DFT results

r²SCAN run on Sc6MnBi2 (space group P-62m) finished: quadrupole coupling size (Bi) = 43.2 MHz, highest NQR line (Bi) = 7.20 MHz
r²SCAN run on CoRh2 (space group P4/nmm) finished: interband ε2 (3 eV) = 18, interband ε2 (5 eV) = 4.2